## Y<sub>2</sub>C<sub>3</sub>N<sub>6</sub> (space group C2/m), Ge dopant on a N site (GeN) (site 3 of 3), site fraction 1/18
HSE06 hybrid DFT results
theoretical largest energy gap near the Fermi level: 1.601 eV
theoretical E<sub>LUMO</sub> − E<sub>HOMO</sub>: 1.601 eV
net magnetic moment of the simulation cell (spin only): 1 μ_B
maximum spin magnetic moment on a single atom: 0.088 μ_B